Computed values

HSE06 on r2SCAN geometries predicts that a Zn atom (bonded to 4 O; 3.47 Å from the defect) at interstitial H (charge -1; as H on metal; nearest metals Zn at 1.7 Å, Zn at 1.8 Å, Zn at 3.5 Å, Ga at 3.6 Å and In at 3.7 Å) in amorphous InGaZnO4 of low density (5.24 g/cm³) (remark: such values missed their lab check; a learned potential made the glass; usually not the lowest form at this charge; includes a lasting rearrangement of the glass; the sign means little, as η is near 1) has a quadrupole coupling C_Q of ⁶⁷Zn of 28.4 MHz.

r2SCAN+rVV10 predicts that one CO2 molecule in a-SiO2 with a low mass density (site of lowest insertion energy in one supercell, nearest atom of the unperturbed glass 3.18 Å from its center, tightest contact O–O 2.97 Å, thermal motion neglected) (remark: the glass is a bond-switching model) has a harmonic wavenumber of the guest with the glass held still (7th highest mode) of 60 cm-1 and a harmonic wavenumber of the guest with the glass held still (8th highest mode) of 40 cm-1.

rev-vdW-DF2 gives the reaction Ru(EtCp)* → Ru(cyclo[C(CHCH3)CHCHCHCH])* + H* on Ru(10-11) (remark: this method puts whole depositions too far uphill) a reaction energy (each species adsorbed separately) of -0.47 eV.